{"compound": "BaSrHf₃S₈", "space_group": "No. 8", "method": "DFT (LDA)", "energy of mixing from Sr2Hf3S8 and Ba2Hf3S8 in the C2/m structure [meV/atom]": 3.628}